DFT results

[ωB97M-V/SMD//B3LYP-D4] second intermediate in the cleavage of the Si–Ge bond of the SiGe cluster model Si(GeH3)2(OH)-GeH3 by NH2O⁻ in aqueous solution, 3 further explicit waters, etchant at 1 mol/L, associative path; at this point: with the bond broken and a new group on the center: IAO net charge q(Si) of the central atom = 1.07 e, charge of the departing Ge atom in the intrinsic atomic orbital basis = -0.36 e
[ωB97M-V/SMD//B3LYP-D4] third intermediate in the aqueous cleavage of the Si-Si bond of SiF3-Si(SiH3)2GeH3 (a cluster model of SiGe) by HF2⁻, 3 further explicit waters, etchant at 1 mol/L, associative path; at this point: with the bond broken and a new group on the center: IAO net charge q(Si) of the central atom = 2.10 e, charge of the departing Si atom in the intrinsic atomic orbital basis = -0.42 e
[ωB97M-V/SMD//B3LYP-D4] second intermediate in the aqueous cleavage of the Si-Si bond of SiH2-SiH2 in the ring SiH2(SiH2)4 (a cluster model of amorphous silicon) by OH⁻, 3 further explicit waters, etchant at 1 mol/L, associative path; at this point: with the bond broken and a new group on the center: IAO net charge q(Si) of the central atom = 0.87 e, charge of the departing Si atom in the intrinsic atomic orbital basis = -0.35 e, new-bond Si–O Wiberg index = 0.77
[ωB97M-V/SMD//B3LYP-D4] second intermediate in the aqueous cleavage of the Si-Si bond of Si(OH)2-Si on an edge of a ten-atom cage cut from silicon and capped with H, as on a (100) face (a cluster model of silicon) by water (helped by H3PO4), 3 further explicit waters, etchant at 1 mol/L, associative path; at this point: with the bond broken and a new group on the center: IAO net charge q(Si) of the central atom = 1.54 e, charge of the departing Si atom in the intrinsic atomic orbital basis = -0.38 e
[ωB97M-V/SMD//B3LYP-D4] third intermediate in the aqueous cleavage of the Si-H bond of SiH2(NH2)-H (a cluster model of hydrogen-rich nitride or polysilazane) by HF2⁻, 3 further explicit waters, etchant at 1 mol/L, associative path; at this point: with the bond broken and a new group on the center: IAO net charge q(Si) of the central atom = 1.43 e, charge of the departing H atom in the intrinsic atomic orbital basis = -0.56 e
[ωB97M-V/SMD//B3LYP-D4] TS3 structure for aqueous HF2⁻ cleavage of the Si-Si bond of the silicon cluster model Si(SiH3)(OH)2-SiH3, 1 further explicit water, etchant at 1 mol/L, associative path; at this point: 2 H transfers: IAO net charge q(Si) of the central atom = 1.59 e, charge of the departing Si atom in the intrinsic atomic orbital basis = -0.14 e
[ωB97M-V/SMD//B3LYP-D4] solvated second intermediate (INT2) in HF2⁻ cleavage of the Si-Si bond of cluster Si(SiH3)(OH)2-SiH3 (Si model) in aqueous solution, 2 further explicit waters, etchant at 1 mol/L, associative path; at this point: with the bond broken and a new group on the center: IAO net charge q(Si) of the central atom = 1.58 e, charge of the departing Si atom in the intrinsic atomic orbital basis = -0.23 e, new-bond Si–F Wiberg index = 0.60
[ωB97M-V/SMD//B3LYP-D4] second intermediate in the aqueous cleavage of the Si-Sb bond of Si(OH)3-SbH2 (a cluster model of antimony-doped silicon) by F⁻, 3 further explicit waters, etchant at 1 mol/L, associative path; at this point: with the bond broken and a new group on the center: IAO net charge q(Si) of the central atom = 1.99 e, charge of the departing Sb atom in the intrinsic atomic orbital basis = -0.55 e, new-bond Si–F Wiberg index = 0.60
[ωB97M-V/SMD//B3LYP-D4] third transition state in the aqueous cleavage of the Si-H bond of SiH2(OH)-H by F⁻, 3 further explicit waters, etchant at 1 mol/L, associative path; at this point: H transfer: IAO net charge q(Si) of the central atom = 1.45 e, charge of the departing H atom in the intrinsic atomic orbital basis = -0.62 e
[ωB97M-V/SMD//B3LYP-D4] the second intermediate in the aqueous cleavage of the Si-Si bond of SiH2(SiH3)-SiH3 (a cluster model of silicon) by F⁻, 6 further explicit waters, etchant at 1 mol/L, associative path; at this point: with the bond broken and a new group on the center: IAO net charge q(Si) of the central atom = 0.89 e, charge of the departing Si atom in the intrinsic atomic orbital basis = -0.28 e, new-bond Si–F Wiberg index = 0.55
[ωB97M-V/SMD//B3LYP-D4] the third transition state in the aqueous cleavage of the Si-P bond of Si(OH)3-PH2 (a cluster model of phosphorus-doped silicon) by water, 3 further explicit waters, in pure water, associative path; at this point: H transfer: IAO net charge q(Si) of the central atom = 1.95 e, charge of the departing P atom in the intrinsic atomic orbital basis = -0.67 e
[ωB97M-V/SMD//B3LYP-D4] third transition state in the aqueous cleavage of the Si-Si bond of SiH2(SiH3)-SiH3 (a cluster model of silicon) by F⁻, 2 further explicit waters, etchant at 1 mol/L, associative path; at this point: Si-O forms and H transfer: IAO net charge q(Si) of the central atom = 0.89 e, charge of the departing Si atom in the intrinsic atomic orbital basis = -0.10 e, Wiberg bond index (WBI) for the incipient Si–O bond = 0.29